DFT results

Task: estimate the DD-RSH-CAM result for the point defect Ag<sub>Zn</sub> in Zn<sub>4</sub>SeS<sub>3</sub> [P-43m] (ordered alloy).
Answer: nearest-neighbor Ag-S distance (charge state +1) 2.40 Å, off-center distance of the Ag dopant, charge state +1 0.19 Å, nearest-neighbor Ag-S distance (charge state 0) 2.44 Å, off-center distance of the Ag dopant, charge state 0 0.11 Å, nearest-neighbor Ag-S distance (charge state -1) 2.47 Å and off-center distance of the Ag dopant, charge state -1 0.12 Å